Simulation summary

crystal	space group	case	functional	lowest optical phonon at the zone centre (negative if imaginary) [cm⁻¹]
InSc2AlN4	I-4m2	-	MACE-MPA-0 (machine-learned potential)	-160.1
W2VN3	P-6	-	PET-OMat-S (machine-learned potential)	126.3
Ag3Bi2SbS6	P-3m1	-	SevenNet-0 (machine-learned potential)	-93.12
B2 AlRu	-	uniaxial [111] strain of -3%	DFT (r2SCAN)	316.0